First-principles data

Calculations on Fe$_{i}$–Al$_{Si}$ in Si (charge 0, spin 3/2, about Cs symmetry, nucleus: Si with 4 Si at 2.32 to 2.39 Å and 1 Fe at 2.50 Å, 2.5 Å from the atom with the most spin) with hybrid DFT (HSE06) (remark: the isotropic part lacks core polarization) yield a ²⁹Si Fermi contact term of 5.71 MHz and a b(²⁹Si) (A∥ = a + 2b) of 0.81 MHz. Calculations on O$_{i}$–Al$_{Si}$ in beta-Si$_3$N$_4$ (charge +1, spin 1, about C1 symmetry, nucleus: Si with 4 N at 1.71 to 1.78 Å, 1.78 Å from the atom with the most spin) with PBEsol on HSE06 geometries (remark: the isotropic part lacks core polarization) yield a ²⁹Si Fermi contact term of 7.50 MHz and a b(²⁹Si) (A∥ = a + 2b) of -0.14 MHz. With PBEsol on HSE06 geometries, we obtain for interstitial Ni in 4H-SiC in P63mc (4H polytype, charge +2, spin 1, about C3v symmetry, nucleus: Si with 4 C at 1.85 to 1.94 Å and 1 Ni at 2.56 Å, 2.56 Å from the atom with the most spin, mean of 3 alike) (remark: the isotropic part lacks core polarization) a ²⁹Si Fermi contact term of -3.71 MHz and a b(²⁹Si) (A∥ = a + 2b) of -0.82 MHz.